DFT results

hybrid DFT (HSE06) predicts that the lithium calcium aluminum nitride LiCaAl3N4 [I4_1/a, #88] has a calculated energy gap of 4.3 eV.

HSE06+D3 gives KCOF3 [P21/c] a formation enthalpy of -2.1 eV atom⁻¹.

r2SCAN, for the best-conducting or the mean polarisation predicts that Li2MgIn [Fm-3m] (remark: above a zero of ε1 at 1.70 eV that is too damped to count) has a first plasmon energy Ep (best-conducting or mean polarisation) of 11.19 eV.

r2SCAN with independent particles and HSE06's gap, at 589 nm predicts that CaY2Ge4O12 [Cmme, #67] has a Δn at 589 nm (for hν < direct Eg) of 0.019 and a refractive index n at 589 nm (below the direct band gap) of 1.79.

DFT (r2SCAN) predicts that intermetallic La4Co2Sn5 [C2/m, #12] has a formation enthalpy of -0.6 eV atom⁻¹.

Ziman's formula (on r2SCAN's electron-phonon coupling, with PBEsol's spin-orbit correction) predicts that ZrW7 [Im-3m] has a phonon-limited TCR at 300 K (r2SCAN, including any SOC correction) of 0.369 % per K.

r2SCAN, from the optical spectrum gives WMn2B4 [Immm] an intraband plasma energy ħω_p of 4.67 eV.

r2SCAN+rVV10 gives cubic KClO4 [F-43m, #216] a net magnetization of 0.0 μB/atom.

r2SCAN+rVV10 predicts that the (001) surface of Ag2HgSiTe3S [Cm] has a surface energy per unit area of 0.3 J/m^2.

DFT (r2SCAN) gives intermetallic ScPt2 [I4_1/amd, #141] a net magnetization of 0.0 μB/atom.

the Boltzmann equation for a metal (on r2SCAN's electron-phonon coupling, with PBEsol's spin-orbit correction) gives the calcium hafnium nitride CaHf3N4 [Pm-3m, #221] (spin-orbit: if heavy) a phonon contribution to the electrical resistivity at 300 K of 18.30 μΩ·cm, a phonon-limited resistivity at 300 K along the most conductive direction (r2SCAN, with any spin-orbit correction) of 18.30 μΩ·cm, a resistivity along the most resistive direction divided by that along the least resistive (r²SCAN, any spin-orbit correction included) of 1.00, a r2SCAN electron mean free path at 300 K, including any spin-orbit correction of 6.9 nm, a τ_Drude (300 K, r2SCAN, SOC-corrected where applicable) of 6.4 fs and a r2SCAN resistivity of a square wire of width 8 nm at 300 K, including any spin-orbit correction of 27.1 μΩ·cm.

hybrid DFT (HSE06) gives ZrOTe [P4/nmm] a calculated energy gap of 1.4 eV.

r2SCAN+rVV10 gives the cadmium beryllium sulfide Cd4BeS5 [I-4, #82] a r2SCAN-BTE phonon thermal conductivity at 300 K, maximised over all directions of 5.88 W/(m K).

DFT-PBEsol predicts that the nickel palladium telluride NiPd2Te2 [Ibam, #72] has a formation enthalpy of -0.3 eV atom⁻¹.

r2SCAN+rVV10 predicts that ScSbSe [P4/nmm, #129] has a crystallographic density Dx of 5.68 g/cm³, an energy relative to competing phases of 90 meV per atom, a cohesive energy Ec of 4.50 eV atom⁻¹ and a DOS at EF of 0.38 per eV per atom.

r2SCAN0 gives the hafnium molybdenum oxide HfMoO4 [P2/c, #13] a mean atomic volume of 12 Å3/atom.

DFT (r2SCAN) predicts that CdSiN2 [I-42d, #122] has a crystallographic density Dx of 5.95 g/cm³, an energy relative to competing phases of 23 meV per atom and a cohesive energy Ec of 4.56 eV atom⁻¹.

DFT (r2SCAN) predicts that the lanthanum copper antimonide La4Cu3Sb8 [I-42m, #121] has an average interband ε2 from 800 to 2500 nm of 14.6, a volume-normalized absorption cross-section of a small spherical particle in water, averaged over λ = 700–1350 nm of 8.1 μm² per μm³ and a volume-normalized absorption cross-section of a small spherical particle in water, averaged over λ = 400–700 nm of 14.4 μm² per μm³.

phonons alone in r2SCAN, at 300 K gives Sc6As3Se2 [C2/m] (spin-orbit: if heavy) a resistivity due to phonon scattering at 300 K, calculated with the r2SCAN functional and any correction for spin-orbit interaction of 34.79 μΩ·cm and a r2SCAN electron mean free path at 300 K, including any spin-orbit correction of 6.7 nm.

DFT (r2SCAN) gives Nb4SiC2 [Cmcm] a mean atomic volume of 14 Å3/atom.

optB86b-vdW predicts that Sr2NCl [R-3m, #166] has a crystallographic density Dx of 4.12 g/cm³ and an energy relative to competing phases of -101 meV per atom.

DFT (r2SCAN) gives MnPt7Ge2 [I4/mmm] a mean atomic volume of 16 Å3/atom.

Boltzmann equation in r2SCAN+U gives manganochromite (MnCr2O4) a relative contribution of phonon coherences to the lattice thermal conductivity at 300 K (BTE, r2SCAN+U) of 1.49 % and a r2SCAN+U BTE mode-averaged phonon linewidth normalized by frequency at 300 K of 0.51 %.

the bands' velocities (r2SCAN, with PBEsol's spin-orbit correction) predicts that V4W3Al [Im-3m] (spin-orbit: if heavy) has a Drude plasma frequency from r2SCAN, SOC-corrected where applicable of 4.34 eV.

DFT (r2SCAN) predicts that a (01-12) slab of huntite-type GdGa3(BO3)4 has a surface energy per unit area of 1.5 J/m^2.

Boltzmann equation in r2SCAN predicts that stannite Cu2HgGeTe4 [I-42m] has a relative coherence contribution to the lattice thermal conductivity at 300 K (BTE, r2SCAN) of 2.62 % and a mean fractional phonon linewidth at T = 300 K from r²SCAN Boltzmann transport calculations of 2.32 %.

DFT (r2SCAN) gives a (01-15) slab of sodium hafnium tungsten oxide Na2HfWO6 [R-3, #148] (remark: perhaps lowered by a distortion) a surface energy per unit area of 1.3 J/m^2.

DFT (r2SCAN) predicts that a (11-20) slab of yttrium nickel zinc germanide Y3NiZn3Ge2 [P-62m, #189] (no spin) has a surface energy per unit area of 1.3 J/m^2.

DFT (r2SCAN) predicts that FeB-type LaCu has a net magnetization of 0.0 μB/atom.

HSE06+D3 gives suredaite (PbSnS3) a formation enthalpy of -0.6 eV atom⁻¹.

Boltzmann equation in r2SCAN predicts that La3Ge2Cl [C2/m] (temperature: 300) (remark: without scattering by electrons; metallic, and in good metals electrons carry most of the heat; the lattice part leaves out scattering by electrons, so may be too high) has a lattice thermal conductivity (κxx + κyy + κzz)/3 at 300 K in r2SCAN of 3.87 W/(m K), a 300 K lattice thermal conductivity (LTC) in the lowest-κ direction from r2SCAN Boltzmann transport calculations of 3.16 W/(m K) and a κL,max/κL,min at 300 K (r2SCAN, BTE) of 1.40.

Boltzmann equation in r2SCAN+rVV10 gives Ag2CdSiTe4 [I-42m, #121] a proportion of κ_lat due to interband phonon tunnelling at 300 K (r2SCAN with vdW interactions) of 13.47 %, a κL,max/κL,min at 300 K (r2SCAN, BTE) of 1.28, a 300 K lattice thermal conductivity (LTC) in the lowest-κ direction from r2SCAN Boltzmann transport calculations of 0.63 W/(m K), an average frequency-normalised phonon broadening at 300 K from r2SCAN including dispersion interactions of 5.4 % and an average lattice thermal conductivity at 300 K from the Boltzmann transport equation with r2SCAN of 0.75 W/(m K).